crystal; space group; case; method; remark; result
SrMgZn2F8; Cmmm; +0.8% biaxial strain in the (001) plane; B1WC; -; calculated minimum direct band gap 6.787 eV
SrCdO₂; Pnma, no. 62; -; hybrid DFT (HSE06); -; calculated band-gap energy 2.02 eV
Ti₂Ni₂InBi; I4̄2d, no. 122; -; hybrid DFT (HSE06); -; "density 8.455 g/cm³; mean nearest-neighbor separation 2.550 Å; unit-cell edge length a 5.946 Å; cell parameter along the c axis 11.93 Å; mean separation ⟨d⟩ between bismuth and its 4 closest neighbors 2.577 Å"
Ti₂NiPd₂; Cm, no. 8; -; PET-OMat-S (machine-learned potential); -; volume 14.7 A^3/atom
CsCl-type LiPd; Pm-3m; +1% biaxial strain in the (111) plane; PET-MAD-S 1.6 (machine-learned potential); -; lowest zone-center optical phonon frequency (negative if imaginary) 365.7 1/cm
MgAu₂Al; P4/mmm, no. 123; -; hybrid DFT (HSE06); -; incompressibility 105 GPa
Sc2WN4; Fddd; -; hybrid DFT (HSE06); -; calculated band-gap energy 1.73 eV
NaLiZrSe₃; C2/m, no. 12; -; DFT (PBEsol); doubtful; "average high-frequency dielectric constant 8.457; directionally averaged long-wavelength refractive index 2.908"
MgHgS2; P-4m2; -; LDA (VWN); -; average electron effective mass 0.13 m_0
Mg₂AgGaTe₄; I4̄2m, no. 121; ε = +4.5% along [001], all other strain components zero; DFT (r2SCAN); -; lowest zone-center optical phonon frequency (negative if imaginary) 44.28 1/cm
Ra₂LaRuO₆; Fm3̄m, no. 225; -; DFT (PBEsol); not the ground state; volume 15.8 A^3/atom
calcium metagermanate; Cmcm, no. 63; same cell size and shape as CaSnO₃; DFT (r2SCAN); -; "mean nearest-neighbor separation 2.079 Å; mean Ge-site bond distance (CN = 6) 2.013 Å"